DFT results

CoNi<sub>2</sub>Si<sub>6</sub> in No. 164, [1-100]–[0001] shear strain: +6.75%
functional: SevenNet-l3i5 (machine-learned potential)
E(ε) − E(0): 4.945 meV per atom
stress in shear: 1.874 GPa

orthorhombic tridymite (SiO<sub>2</sub>) in No. 20, [001]–[010] shear strain: +2.25%
functional: PBE
E(ε) − E(0): 0.856 meV per atom
stress in shear: 0.770 GPa

WMoSe4 in P-6m2, -1.5% biaxial strain in the (0001) plane
functional: GFN1-xTB (tight binding)
E(ε) − E(0): 4.844 meV per atom
avg. in-plane stress (+ = tension): -2.764 GPa

Lu<sub>4</sub>CoSn<sub>8</sub> in No. 25, +0.5% biaxial strain parallel to (001)
functional: MACE-MPA-0 (machine-learned potential)
E(ε) − E(0): 0.348 meV per atom
avg. in-plane stress (+ = tension): 0.465 GPa

In4S3Te3 in Cm, -3% biaxial strain in the (100) plane
functional: MACE-MPA-0+D3(BJ) (machine-learned potential)
E(ε) − E(0): 13.38 meV per atom
avg. in-plane stress (+ = tension): -2.821 GPa

In<sub>2</sub>Ga<sub>2</sub>SeTe<sub>3</sub> in No. 42, -0.75% biaxial strain parallel to (001)
functional: PBE
E(ε) − E(0): 0.592 meV per atom
avg. in-plane stress (+ = tension): -0.382 GPa

ordered In<sub>0.5</sub>Ga<sub>0.5</sub>P in No. 31, [001]–[100] shear strain: +4.5%
functional: PET-OMAD-S+D3(BJ) (machine-learned potential)
E(ε) − E(0): 4.213 meV per atom
stress in shear: 1.346 GPa

Ta<sub>2</sub>VN<sub>3</sub> in No. 174, biaxially strained by -2.25% in the (0001) plane, cell otherwise fixed
functional: LDA
E(ε) − E(0): 27.40 meV per atom
avg. in-plane stress (+ = tension): -19.52 GPa

Ga6N5P in Cm, +4.5% uniaxial strain along [010]
functional: PBEsol
E(ε) − E(0): 17.55 meV per atom
uniaxial tensile stress (negative in compression): 9.817 GPa

CsRbPtI<sub>6</sub> in No. 216, -2.4% biaxial strain parallel to (111)
functional: revTPSS
E(ε) − E(0): 3.490 meV per atom
avg. in-plane stress (+ = tension): -0.586 GPa

HgZnSSe in No. 156, -1% biaxial strain parallel to (11-20)
functional: vdW-DF-C09
E(ε) − E(0): 0.954 meV per atom
avg. in-plane stress (+ = tension): -0.602 GPa

Ag2ClBr in R-3m, +1.5% biaxial strain in the (0001) plane
functional: GFN1-xTB (tight binding)
E(ε) − E(0): 0.688 meV per atom
avg. in-plane stress (+ = tension): 0.328 GPa